DFT results

calcium lead telluride (CaPb3Te4) in No. 221 by r2SCAN+rVV10 => lowest optical phonon frequency 27 cm^-1, maximum zone-center phonon frequency with LO-TO splitting 159 cm^-1
tantalum vanadium oxide (TaVO5) in No. 62 by r2SCAN meta-GGA => lowest optical phonon frequency -13 cm^-1
barium nickel oxide (Ba3NiO4) in No. 148 by r2SCAN+U => lowest optical phonon frequency 61 cm^-1
tungstic oxide (WO3) in No. 197 by r2SCAN meta-GGA => lowest optical phonon frequency 59 cm^-1, Reststrahlen band width (Re ε < 0) within 770–1250 cm⁻¹ 200 cm^-1
barium vanadium tungsten oxide (Ba2VWO6) in No. 225 by r2SCAN+U => lowest optical phonon frequency 122 cm^-1
Sc3C4 in Immm by r2SCAN meta-GGA => lowest optical phonon frequency 47 cm^-1, highest zone-centre vibrational wavenumber excluding the longitudinal-optical (LO) shift 1566 cm^-1, RMS phonon frequency 546 cm^-1
RbSb3Se5 in No. 14 by r2SCAN+rVV10 => lowest optical phonon frequency 22 cm^-1, maximum zone-center phonon frequency with LO-TO splitting 234 cm^-1
copper vanadium oxide (Cu5V2O10) in No. 14 by r2SCAN+U => lowest optical phonon frequency 35 cm^-1
radium barium nickel oxide (Ra2BaNiO4) in No. 129 by r2SCAN+U => lowest optical phonon frequency 30 cm^-1
ordered WSe1.25S0.75 in No. 160 by r2SCAN+rVV10 => lowest optical phonon frequency 110 cm^-1, maximum zone-center phonon frequency with LO-TO splitting 410 cm^-1
Ca4CrIrV2O12 in No. 2 by r2SCAN+U => lowest optical phonon frequency 113 cm^-1
chromium orthovanadate (CrVO4) in No. 31 by r2SCAN+U => lowest optical phonon frequency -123 cm^-1
calcium molybdenum oxide (CaMoO3) in No. 62 by r2SCAN+U => lowest optical phonon frequency 101 cm^-1
LiO3 in Imm2 by r2SCAN meta-GGA => lowest optical phonon frequency 169 cm^-1
BaNi3P7 in R3m by r2SCAN meta-GGA => lowest optical phonon frequency 14 cm^-1, highest zone-centre vibrational wavenumber excluding the longitudinal-optical (LO) shift 505 cm^-1, frequency ω for in-phase motion of barium and its periodic copies 23 cm^-1
Fe4B6O13 in Cm by r2SCAN+U => lowest optical phonon frequency 50 cm^-1